| compound | space group | theory | remark | largest atomic magnetic moment [Bohr magnetons] | spontaneous magnetization [T] | spin polarization ratio at the Fermi energy (absolute value) [%] | energy of the lowest non-ferromagnetic order relative to the ferromagnetic state [meV per magnetic atom] |
|---|---|---|---|---|---|---|---|
| Co2TcTe4 | C2/m | r2SCAN+rVV10 | - | 1.57 | 0.00 | 0.00 | -65 |
| MoCoP | Pnma | r²SCAN | the magnetic order is undecided | 0.38 | 0.04 | 38 | 3 |